Q: What does r2SCAN give for InZnPdIr in Pmmm, no. 47?
A: The number of 5s electrons per indium atom in filled states is 1.1, the occupied In 5s band center relative to the Fermi level is -7.05 eV, the number of 5p electrons per indium atom in filled states is 2.3 and the occupied In 5p band center relative to the Fermi level is -4.42 eV.